Simulation summary

formula, symmetry, case, method, remark, result
gamma-ZrH, P42/mmc, "+1.6% biaxial strain in the (001) plane, other dimensions held", DFT (LDA), doubtful, density of states within about 0.2 eV of the Fermi level 0.562 states/eV per atom; mean Fermi velocity 3.136 10⁵ m/s
In5PAs4, I4/mmm, -, DFT-HSE06, -, density of states within about 0.2 eV of the Fermi level 0.429 states/eV per atom